Within r2SCAN+rVV10, InAl7N8 (space group Cm) is found to have a crystallographic density Dx of 3.94 g/cm^3, a decomposition energy ΔEd (compound minus competing phases) of 45 meV per atom and an energy of cohesion of 5.64 eV/atom.

La3Au3Sb4 (space group I-43d) was studied in r2SCAN+rVV10, where its crystallographic density Dx equals 9.44 g/cm^3, its decomposition energy ΔEd (compound minus competing phases) equals -71 meV per atom and its energy of cohesion equals 4.58 eV/atom.

Zr5Ru19P12 (space group P-62m) was studied in r2SCAN meta-GGA, where its crystallographic density Dx equals 8.90 g/cm^3, its decomposition energy ΔEd (compound minus competing phases) equals -13 meV per atom, its energy of cohesion equals 6.13 eV/atom and its DOS at the Fermi level equals 0.46 per eV per atom.

Fe5Cr(PO4)6 (space group R3) was studied in r2SCAN+U, where its crystallographic density Dx equals 3.52 g/cm^3 and its decomposition energy ΔEd (compound minus competing phases) equals 38 meV per atom.

YCr2Al20 (space group Fd-3m) was studied in r2SCAN meta-GGA, where its crystallographic density Dx equals 3.29 g/cm^3, its decomposition energy ΔEd (compound minus competing phases) equals 10 meV per atom, its energy of cohesion equals 3.75 eV/atom and its DOS at the Fermi level equals 0.42 per eV per atom.

Within r2SCAN meta-GGA, HfZr2Mn8Al (space group Cm) is found to have a crystallographic density Dx of 7.16 g/cm^3, a decomposition energy ΔEd (compound minus competing phases) of 50 meV per atom, an energy of cohesion of 4.08 eV/atom and a DOS at the Fermi level of 0.84 per eV per atom.

Within r2SCAN meta-GGA, Fe2TiSi (space group Fm-3m) is found to have a crystallographic density Dx of 6.93 g/cm^3, a decomposition energy ΔEd (compound minus competing phases) of -37 meV per atom and an energy of cohesion of 5.20 eV/atom.

Hf5Al3N (space group P63/mcm) was studied in GGA-PBEsol, where its crystallographic density Dx equals 10.54 g/cm^3, its decomposition energy ΔEd (compound minus competing phases) equals 49 meV per atom and its DOS at the Fermi level equals 0.62 per eV per atom.

Within r2SCAN meta-GGA, Sr2Pt7In12 (space group P-6) is found to have a crystallographic density Dx of 10.64 g/cm^3, a decomposition energy ΔEd (compound minus competing phases) of 31 meV per atom, an energy of cohesion of 4.11 eV/atom and a DOS at the Fermi level of 0.32 per eV per atom.

perovskite sodium antimonate was studied in r2SCAN meta-GGA, where its crystallographic density Dx equals 5.67 g/cm^3, its decomposition energy ΔEd (compound minus competing phases) equals 49 meV per atom and its energy of cohesion equals 4.17 eV/atom. As measured, NaSbO3 (brizziite, R-3) has a density of 4.82 g/cm³ (specific gravity).

La4ZnTe3 (space group Pm-3m) was studied in r2SCAN+rVV10, where its crystallographic density Dx equals 6.29 g/cm^3, its decomposition energy ΔEd (compound minus competing phases) equals 34 meV per atom, its energy of cohesion equals 4.69 eV/atom and its DOS at the Fermi level equals 0.59 per eV per atom.

Within r2SCAN meta-GGA, SrPd2Sb2 (space group P4/nmm) is found to have a crystallographic density Dx of 7.70 g/cm^3, a decomposition energy ΔEd (compound minus competing phases) of -26 meV per atom, an energy of cohesion of 3.85 eV/atom and a DOS at the Fermi level of 0.41 per eV per atom.

TiAuAl2 (space group P4/mmm) was studied in r2SCAN meta-GGA, where its crystallographic density Dx equals 7.89 g/cm^3, its decomposition energy ΔEd (compound minus competing phases) equals -22 meV per atom, its energy of cohesion equals 4.36 eV/atom and its DOS at the Fermi level equals 0.44 per eV per atom.

Within r2SCAN meta-GGA, CsGeTaS5 (space group P-1) is found to have a crystallographic density Dx of 4.12 g/cm^3, a decomposition energy ΔEd (compound minus competing phases) of -14 meV per atom and an energy of cohesion of 4.41 eV/atom. Measurements on it find a density of 4.363 g/cm³ (triclinic, calculated from X-ray cell).

Cd8Zn3TcTe12 (space group P1) was studied in r2SCAN+rVV10, where its crystallographic density Dx equals 5.76 g/cm^3, its decomposition energy ΔEd (compound minus competing phases) equals 96 meV per atom and its energy of cohesion equals 2.58 eV/atom.

Within r2SCAN meta-GGA, BaPd5Si2 (space group Immm) is found to have a crystallographic density Dx of 8.35 g/cm^3, a decomposition energy ΔEd (compound minus competing phases) of 4 meV per atom, an energy of cohesion of 4.69 eV/atom and a DOS at the Fermi level of 0.42 per eV per atom.

Within r2SCAN+rVV10, Sc3PbN (space group Pm-3m) is found to have a crystallographic density Dx of 6.68 g/cm^3, an energy of cohesion of 5.34 eV/atom and a DOS at the Fermi level of 0.611 per eV per atom.

Mg2Pt6B (space group P4/mmm) was studied in r2SCAN meta-GGA, where its crystallographic density Dx equals 15.33 g/cm^3, its decomposition energy ΔEd (compound minus competing phases) equals 89 meV per atom, its energy of cohesion equals 5.47 eV/atom and its DOS at the Fermi level equals 0.45 per eV per atom.

LiSbTe2 (space group R-3m) was studied in r2SCAN+rVV10, where its crystallographic density Dx equals 5.68 g/cm^3 and its energy of cohesion equals 2.86 eV/atom.

CsYSe2 (space group R-3m) was studied in r2SCAN meta-GGA, where its crystallographic density Dx equals 4.83 g/cm^3, its decomposition energy ΔEd (compound minus competing phases) equals -78 meV per atom and its energy of cohesion equals 4.49 eV/atom.

Pt2Bi3Te (space group P-3m1) was studied in r2SCAN+D4, where its crystallographic density Dx equals 11.92 g/cm^3, its decomposition energy ΔEd (compound minus competing phases) equals 22 meV per atom and its DOS at the Fermi level equals 0.43 per eV per atom.

Within r2SCAN+rVV10, Ba2TeF2 (space group I4/mmm) is found to have a crystallographic density Dx of 5.54 g/cm^3, a decomposition energy ΔEd (compound minus competing phases) of -21 meV per atom and an energy of cohesion of 5.15 eV/atom.

RbW2O6 (space group R3m) was studied in r2SCAN meta-GGA, where its crystallographic density Dx equals 6.65 g/cm^3, its decomposition energy ΔEd (compound minus competing phases) equals 42 meV per atom and its energy of cohesion equals 6.06 eV/atom.

NaSi2N3 (space group Cmc21) was studied in r2SCAN meta-GGA, where its crystallographic density Dx equals 3.18 g/cm^3, its decomposition energy ΔEd (compound minus competing phases) equals -132 meV per atom and its energy of cohesion equals 5.35 eV/atom.